When AuCoP in F-43m is calculated with r2SCAN+rVV10, the volume is 14.9 Å³/atom.